Computed values

| formula | system | method | remark | result |
|---|---|---|---|---|
| bare NiSi(010), in the setting Pnma, whose b is the shortest axis | C atom (bonded to 3 H and C; one of 4 alike) of intact adsorbed Si(OEt)4, coverage 0.44 per nm² | r²SCAN+rVV10 | the thin slab distorts; the surface is metastable, as it has a lower form | interatomic distance between bonded C and H atoms 1.09 Å; internuclear distance of the carbon-carbon bond 1.51 Å; height h above the top non-H atom of the adsorbate-free slab 3.4 Å |
| pristine Co(0001) | C atom (bonded to H, 2 C and Ru; C-C 1.42 Å, C-Ru 2.20 Å; one of 6 alike) of intact adsorbed (benzene)(1,3-cyclohexadiene)ruthenium, adsorbed at an areal density of 1.19/nm² | r²SCAN+rVV10 | partly dissociated, with a bond stretched by over 18% | interatomic distance between bonded C and H atoms 1.08 Å; height h above the top non-H atom of the adsorbate-free slab 4.6 Å |
| bare zinc-blende ZnS(110) | C atom (bonded to H, N and C; one of 2 alike) of intact adsorbed pyridine, coverage 0.82 per nm² | r²SCAN+rVV10 | - | interatomic distance between bonded C and H atoms 1.08 Å; interatomic distance between bonded C and N atoms 1.34 Å; internuclear distance of the carbon-carbon bond 1.38 Å; height h above the top non-H atom of the adsorbate-free slab 2.1 Å |
| hydroxylated (-111) surface of monoclinic ZrO2 with 4.5 bridging OH groups per nm² | C atom (bonded to 3 H and C) of intact adsorbed Pt(MeCp)Me3, adsorbed at an areal density of 0.75/nm² | r²SCAN+rVV10 | - | interatomic distance between bonded C and H atoms 1.09 Å; internuclear distance of the carbon-carbon bond 1.49 Å; height h above the top non-H atom of the adsorbate-free slab 2.9 Å |
| pristine W(110) | C atom (in C2H6In; bonded to 3 H and In; one of 2 alike) of the adsorbed product of the step InMe3 → InMe2* + Me*, adsorbed at an areal density of 0.88/nm² | r²SCAN+rVV10 | the product may have lower forms | interatomic distance between bonded C and H atoms 1.09 Å; interatomic distance between bonded C and In atoms 2.19 Å; height h above the top non-H atom of the adsorbate-free slab 3.7 Å |
| pristine Mo(110) | C atom (bonded to 2 H and 2 C) of intact adsorbed Si(nPr)(OMe)3, adsorbed at an areal density of 0.65/nm² | r²SCAN+rVV10 | at best metastable, as a reacted form is lower | interatomic distance between bonded C and H atoms 1.09 Å; d_min(C–C) 1.52 Å; d_max(C–C) 1.54 Å; height h above the top non-H atom of the adsorbate-free slab 5.4 Å |
| adsorbate-free wurtzite-type ZnO(10-10) | C atom (in C4H10AlO; bonded to H, O and 2 C) of the adsorbed product of the step AlMe2(OiPr) → AlMe(OiPr)* + Me*, adsorbed at an areal density of 0.75/nm² | r²SCAN+rVV10 | the product may have lower forms | interatomic distance between bonded C and H atoms 1.10 Å; interatomic distance between bonded C and O atoms 1.45 Å; d_min(C–C) 1.51 Å; d_max(C–C) 1.52 Å; height h above the top non-H atom of the adsorbate-free slab 2.8 Å |
| pristine Cu(111) | C atom (in CH3Cd; bonded to 3 H and Cd) of reacted CdMe2 (split into CH3Cd (on Cu) and CH3 (on Cu)), adsorbed at an areal density of 1.14/nm² | r²SCAN+rVV10 | other products may be lower | interatomic distance between bonded C and H atoms 1.09 Å; interatomic distance between bonded C and Cd atoms 2.14 Å; height h above the top non-H atom of the adsorbate-free slab 4.3 Å |
| bare cubic TaN(100), distorted | C atom (bonded to H and 2 C; one of 2 alike) of intact adsorbed pyrrole, coverage 0.65 per nm² | r²SCAN+rVV10 | the thin slab distorts; the surface is metastable, as it has a lower form | interatomic distance between bonded C and H atoms 1.08 Å; d_min(C–C) 1.35 Å; d_max(C–C) 1.48 Å; height h above the top non-H atom of the adsorbate-free slab 2.0 Å |